First-principles data

Crystal	System	Method	Remark	Energy relative to the P63mc (form 1) structure [meV/atom]
2H-silicon carbide	wurtzite input cell	PBE	doubtful: it includes the strain energy of another functional's geometry	3.48
wurtzite zinc sulphide	wurtzite input cell	PBEsol	-	1.53